Computed values

r²SCAN gives the (001) surface of GaAlBi2 [P-4m2] a surface energy of 0.60 J m⁻².